Calculated properties

formula	space group	functional	remark	computed band gap [eV]
cobalt tungsten fluoride CoWF6	R-3, rhombohedral	HSE06	doubtful	1.8
Hf-Zr-Pb compound HfZr3Pb8	Cm, monoclinic	r2SCAN	-	0.0